Calculated properties

Formula & Space group & Theory & V/N [A^3/atom] \\
\hline
rhombohedral Ti$_2$W$_5$ & #166 & r2SCAN meta-GGA & 15.8 \\